First-principles data

With DD-PBE0 on HSE06 geometries, we obtain for the Zn_Ga-Fe_Ga complex in gallium nitride (GaN) (charge 0, spin 2, about C1 symmetry) a total net spin on iron atoms of 3.70 electrons, a total net spin on gallium atoms of 0.13 electrons, a total net spin on nitrogen atoms of 0.18 electrons and a total net spin on zinc atoms of -0.01 electrons.